Within r2SCAN shifted to the HSE06 gap, Y₃Li₄SbS₈ (R3̄m) is found to have a long-wavelength refractive index of 2.54, an electronic dielectric constant of 6.44, an index of refraction at 589 nm of 2.74, an optical birefringence (λ → ∞) of 0.146, a birefringence (λ = 589 nm) of 0.203 and an optical absorption edge at 1 μm⁻¹ (direct transitions only) of 3.28 eV. C₁₃H₁₁N₃O₃S (C2) was studied in r2SCAN+rVV10, where its occupation n_2p per C atom equals 2.6, its barycentre of the filled part of the C 2p band referenced to the valence band edge Ev equals -5.42 eV, its occupation n_1s per H atom equals 0.6, its barycentre of the filled part of the H 1s band referenced to the valence band edge Ev equals -5.61 eV, its occupation n_2p per O atom equals 4.3 and its barycentre of the filled part of the O 2p band referenced to the valence band edge Ev equals -4.37 eV. Within r²SCAN, Sc3FePd2 (P4/mmm) is found to have a N(EF) of 0.75 per eV per atom. Within r2SCAN+U, Fe2P2O7 (P-1) is found to have a 45 component of the elastic stiffness tensor in Voigt notation of -9.3 GPa, a 46 component of the elastic stiffness tensor in Voigt notation of -6.3 GPa and a 56 component of the elastic stiffness tensor in Voigt notation of -8.5 GPa.